First-principles data

- 3C-silicon carbide (F-43m), Au_Si defect: r²SCAN with HSE06 band edges (remark: spin-orbit coupling matters here, and is left out; less sure for a partly filled d or f shell) donor level (+1/0) above Ev 0.83 eV, donor ionization energy (+1/0) 1.40 eV, acceptor ionization energy (0/-1) 1.84 eV, acceptor level (0/-1) below Ec 0.38 eV
- zinc-blende gallium phosphide (F-43m), O_P defect, total magnetization (μB): 1 for q = 0, 0 for q = -1: HISS (remark: this method missed its lab check) acceptor ionization energy (0/-1) 1.79 eV, acceptor level (0/-1) below Ec 0.76 eV
- β-Si3N4 (P63/m), interstitial Ag, net spin 1 μB at charge -2 and 0 μB at charge -3: DD-r²SCAN (remark: one charge is never the lowest (negative U)) triple acceptor level (-2/-3) above Ev 5.93 eV, triple acceptor level (-2/-3) below Ec 1.02 eV
- alpha-aluminium fluoride (R-3c), Na_i defect: DD-RSH-CAM (remark: a lower state may be missing; the host's gap may be too wide; this method missed its lab check) donor level (+1/0) above Ev 14.87 eV, donor ionization energy (+1/0) 0.64 eV